crystal & space group & system & method & result \\
\hline
Na11Li2Bi & P4/mmm & - & r²SCAN & calculated density 1.66 g/cm^3; formation energy with respect to competing phases 91 meV/atom; crystal binding energy relative to isolated atoms 1.32 eV atom⁻¹; DOS at the Fermi level 0.45 per eV per atom \\
Ca2ZrTiO6 & R3, No. 146 & - & r²SCAN & ion-clamped dielectric constant (r²SCAN) 4.66 \\
Ni2SiP3 & P21, No. 4 & - & GGA-PBEsol & formation energy -0.38 eV atom⁻¹ \\
LuAs2P3 & P21/m, No. 11 & gap: G0W0, wavelength: 1064, thickness: 500 & G0W0@r2SCAN & calculated target G0W0 bandgap for the scissors-shifted spectrum 0.61 eV \\
LiGaO2 (lithium metagallate) & I-42d, No. 122 & - & r²SCAN & hole effective mass in the heaviest direction 2.42 m₀; energy separation to the next band at the valence band maximum 0.00 eV; smallest vertical gap to the next band up among states near the conduction band edge 3.02 eV; minimum energy spacing between the highest and second-highest valence bands near the band edge 0.00 eV; absolute CBM offset between spin channels 0.00 eV; energy separation between the VBM and the opposite-spin valence band edge 0.00 eV \\
NiPtZn2 & I4/mmm, No. 139 & - & r²SCAN & calculated density 12.31 g/cm^3; formation energy with respect to competing phases -12 meV/atom; crystal binding energy relative to isolated atoms 3.77 eV atom⁻¹; DOS at the Fermi level 0.28 per eV per atom \\
GaAl2Ge3 & P2/m, No. 10 & - & r2SCAN, for the best-conducting or the mean polarisation & ħω_p of the lowest plasmon (most conductive polarisation or polarisation average) 16.51 eV \\
YBi(BO3)2 & R32, No. 155 & - & HSE & calculated energy band gap 5.14 eV \\
NaSbP2Se6 & R3, No. 146 & - & r2SCAN+rVV10 & magnetic moment per atom 0.00 μB per atom \\
CuGa5Se8 & P-42m & - & r²SCAN & V/N 23.9 Å^3/atom \\
Ag3AuI4 & P-42m, No. 111 & - & r2SCAN+D4 & electron DOS mass 0.23 m₀; smallest vertical gap to the next band up among states near the conduction band edge 1.39 eV; electron effective mass in the lightest direction 0.24 m₀; electron effective mass in the heaviest direction 0.26 m₀; CB to CB+1 separation ΔE at the CBM k-point 1.46 eV; density of states effective mass of holes m_dh 1.54 m₀ \\
BiI2Br & C2/m, No. 12 & - & r2SCAN+rVV10 & calculated density 5.49 g/cm^3; formation energy with respect to competing phases 34 meV/atom; crystal binding energy relative to isolated atoms 2.31 eV atom⁻¹ \\